compound	symmetry	theory	remark	formation energy per atom [eV/atom]	expt.
CdPbS₂	P6̄m2	PET-OMAD-S (machine-learned potential)	doubtful: it includes the strain energy of another functional's geometry	-0.31	-
Ge2Si3C5	R3m	PET-OMAD-S (machine-learned potential)	doubtful: it includes the strain energy of another functional's geometry	0.46	-
tungsten mononitride	P6₃/mmc	PET-OMat-S (machine-learned potential)	-	-0.28	WN (δ, WC-type, P-6m2): formation enthalpy = -24.5 kJ/mol (298 K)
ScTlCaN₂	R3m	PBEsol	-	-0.92	-
Ni₃IrSi₄	R3	PET-OMat-S (machine-learned potential)	-	-0.45	-
Co₂RuTa	P4/mmm	PET-OMat-S (machine-learned potential)	-	-0.21	-
WMo2ReS8	Pmm2	MACE-MPA-0 (machine-learned potential)	doubtful: it includes the strain energy of another functional's geometry	-0.73	-
CsTlI3	Pm-3m	PBE+D3(BJ)	-	-1.12	-